Computed values

We ran optB88-vdW//rev-vdW-DF2 on the SiClF₃ adsorbate on a Mo/Si-terminated (110) slab of tetragonal MoSi₂ (remark: the same calculation in rev-vdW-DF2 missed its lab check) and found that its adsorbate binding energy (negative = attractive) is -0.53 eV and its formation energy relative to HF(g), SiH₄(g), HCl(g) and H₂(g) is -5.35 eV.

When CH₂F₂ adsorbate on a fluorinated α-Al₂O₃(0001) slab, 15.3 bridging F atoms/nm² (non-dissociative adsorption, θ = 0.73 nm⁻²) is calculated with RPBE-D3//r²SCAN+rVV10 (remark: not checked against measurements), the electronic adsorption energy ΔE_ads, exothermic negative is -0.14 eV.